Simulation summary

## reactant adduct in the vapor-phase ligand-exchange step NbF5 + SiH2Cl2 → NbClF4 + SiH2ClF, multiplicity: singlet
PBE0-D3(BJ)//ωB97X-D3(BJ) results
remark: not checked against measurements
ΔH(298 K) relative to separated reactants: -19.4 kJ/mol

## reactant complex of the gas-phase reaction MoF6 + cyclo[NHSiH2NHSiH2] → Mo(cyclo[NSiH2NHSiH2])F5 + HF, singlet; second reactant: a molecular model of a silazane ring of two Si; surface modeled: silicon nitride
PBE0-D3(BJ)//ωB97X-D3(BJ) results
remark: not checked against measurements; a structure keeps a stray imaginary mode
ΔH(298 K) relative to separated reactants: -30.8 kJ/mol

## the reactant complex of the gas-phase reaction MoOF4 + Si(NH2)(OSiH3)3 → MoO(NH2)F3 + SiF(OSiH3)3, singlet; second reactant: a molecular model of an amino group on oxide; surface modeled: silicon oxynitride
PW6B95-D3(BJ)//ωB97X-D3(BJ) results
remark: not checked against measurements
ΔH(298 K) relative to separated reactants: -93.1 kJ/mol

## the product complex of the gas-phase ligand exchange AlH(CH3)2 + Al(C2H5)3 → Al(C2H5)(CH3)2 + AlH(C2H5)2, singlet
r2SCAN-D4//ωB97X-D3(BJ) results
remark: not checked against measurements
ΔH(298 K) relative to separated reactants: -126.8 kJ/mol

## product complex of the gas-phase protolysis Pt(acac)2 + HI → Pt(acac)I + Hacac, singlet; Hacac: acetylacetone (enol), acac: acetylacetonate
r2SCAN-D4//ωB97X-D3(BJ) results
remark: not checked against measurements
ΔH(298 K) relative to separated reactants: -64.8 kJ/mol

## product complex (PC) of CH3CH2OH(g) + Si(O)(OSiH3)3(g) → CH2CH2OH(g) + Si(OH)(OSiH3)3(g), doublet; second reactant: a molecular model of a non-bridging oxygen, which is an Si-O radical; surface modeled: silica
PBE0-D3(BJ)//ωB97X-D3(BJ) results
remark: not checked against measurements
ΔH(298 K) relative to separated reactants: -119.5 kJ/mol

## intermediate in the gas-phase ligand-exchange reaction RhCl3 + Al(CH3)3 → Rh(CH3)Cl2 + Al(CH3)2Cl, singlet state, off-pathway, with both old and new bonds present
r2SCAN-D4//ωB97X-D3(BJ) results
remark: not checked against measurements; a ground state's spin is unsure
ΔH(298 K) relative to separated reactants: -194.1 kJ/mol

## entrance-channel complex of the gas-phase IrF6 + SiH3N(CH3)2 → Ir(N(CH3)2)F5 + SiH3F exchange reaction, quartet state
ωB97M-V//ωB97X-D3(BJ) results
remark: not checked against measurements; strong spin-orbit coupling is left out
ΔH(298 K) relative to separated reactants: -151.4 kJ/mol

## the product complex of the gas-phase ligand exchange Ga(CH3)3 + Al(C2H5)3 → Ga(C2H5)(CH3)2 + Al(C2H5)2(CH3), singlet
PBE0-D3(BJ)//ωB97X-D3(BJ) results
remark: not checked against measurements
ΔH(298 K) relative to separated reactants: -72.9 kJ/mol

## reactant-side complex along the gas-phase reaction path from MoOF4 + SiH(OSiH3)3 to MoO(Si(OSiH3)3)F3 + HF, singlet; second reactant: a molecular model of a hydride; surface modeled: silica
r2SCAN-D4//ωB97X-D3(BJ) results
remark: not checked against measurements
ΔH(298 K) relative to separated reactants: -53.8 kJ/mol

## reactant complex of the gas-phase reaction HfCpCl3 + C6H5OH → Hf(OC6H5)Cl3 + CpH, singlet; second reactant: a molecular model of a phenolic hydroxyl; surface modeled: an oxidised carbon mask, or a resist
PW6B95-D3(BJ)//ωB97X-D3(BJ) results
remark: not checked against measurements
ΔH(298 K) relative to separated reactants: -35.6 kJ/mol

## reactant complex of the gas-phase ligand exchange Si(CH3)3(N(CH3)2) + AlH3 → SiH(CH3)2(N(CH3)2) + AlH2(CH3), multiplicity: singlet
PBE0-D3(BJ)//ωB97X-D3(BJ) results
remark: not checked against measurements
ΔH(298 K) relative to separated reactants: -126.2 kJ/mol

## reactant complex of the gas-phase addition Ta((CH3)3CN)(N(CH3)2)3 + BH3 → TaH(BH2NC(CH3)3)(N(CH3)2)3, multiplicity: singlet
r2SCAN-D4//ωB97X-D3(BJ) results
remark: not checked against measurements
ΔH(298 K) relative to separated reactants: -195.6 kJ/mol

## the reactant complex of the gas-phase abstraction TiI4 + SiCl3 → TiI3 + SiCl3I, doublet
ωB97M-V//ωB97X-D3(BJ) results
remark: not checked against measurements
ΔH(298 K) relative to separated reactants: -34.7 kJ/mol

## the reactant complex of the gas-phase abstraction Co(tmeda)Cl2 + H → Co(tmeda)Cl + HCl, triplet; tmeda: tetramethylethylenediamine
r2SCAN-D4//ωB97X-D3(BJ) results
remark: not checked against measurements
ΔH(298 K) relative to separated reactants: -122.2 kJ/mol

## intermediate in the gas-phase ligand-exchange reaction MoO2Cl2 + AlI3 → MoO2ClI + AlClI2, on the singlet surface, new bonds made with the old ones still present
r2SCAN-D4//ωB97X-D3(BJ) results
remark: not checked against measurements
ΔH(298 K) relative to separated reactants: -39.7 kJ/mol